Calculated properties

wurtzite GaN (P63mc), Li on Ga's site next to O on N's site, charge 0, spin 1/2, about Cs symmetry, nucleus: Ga with 4 N at 1.94 to 1.95 Å, 4.38 Å from the atom with the most spin, mean of 2 alike
functional: HSE06
remark: the isotropic part lacks core polarization
⁶⁹Ga principal hyperfine coupling constant (smallest in magnitude): -5.61 MHz
intermediate-magnitude principal value of the ⁶⁹Ga hyperfine tensor: -7.88 MHz
largest-magnitude principal value of the ⁶⁹Ga hyperfine tensor: -8.20 MHz